First-principles data

Q: What does PET-OMat-S (machine-learned potential) give for Co2FeGa4 (space group I4/mmm) (+2.4% (001) biaxial strain)?
A: The atomic volume is 13.7 Å^3/atom.